First-principles data

HSE06-D3(BJ)//r²SCAN+rVV10 run on otherwise H-covered Si(001) with a (2×1) reconstruction, reaction Si3H8(g) → Si2H5* + SiH3* (dissociative adsorption; Si2H5 goes to the Si atom and SiH3 to the Ge atom) at neighbouring atoms of two dimers in one row (bare Si and bare Ge), surface cell area 2.36 nm² (remark: not checked against measurements) finished: adsorption energy before reaction (negative if bound) = -0.89 eV, reaction energy (from the separated reactants to the product) = -2.83 eV
RPBE//r²SCAN+rVV10 run on Si(100) 2×1 with both atoms of every dimer bearing one Cl, etch step (*Si)GeCl3 + Cl(g) → *Si• + GeCl4(g) (Cl• breaking the last Ge-Si back bond, from the Ge side; once the site has reacted with 2 Cl2; Ge in place of the reacting Si atom), surface unit cell of 1.18 nm² (remark: not checked against measurements; includes the strain of a crowded layer; without the halogen atom's spin-orbit coupling) finished: adsorption energy before reaction (negative if bound) = -0.14 eV, reaction energy (from the separated reactants to the separated products) = -5.31 eV
r²SCAN+rVV10 run on α-cristobalite SiO2(101) with 4.9 × 10¹⁴ F atoms per cm², ligand transfer F* + SiCl(CH3)3 → Cl* + SiF(CH3)3, which hands Cl to a top Si atom (originally bonded to 3 O and 1 F), surface unit cell of 1.63 nm² (remark: not checked against measurements) finished: adsorption energy before reaction (negative if bound) = -0.44 eV, reaction energy (from the separated reactants to the separated products) = 0.14 eV, reaction energy (from the separated reactants to the adsorbed products, before desorption) = -0.20 eV, desorption energy of the gaseous product = 0.34 eV
HSE06-D3(BJ)//r²SCAN+rVV10 run on amorphous Al2O3 with no terminating surface groups, reaction HfCl4 → HfCl3* + Cl* (dissociative adsorption), 1.11 nm² surface cell (remark: not checked against measurements; one patch of a glass that a learned potential made) finished: adsorption energy before reaction (negative if bound) = -3.25 eV, reaction energy (from the separated reactants to the product) = -3.44 eV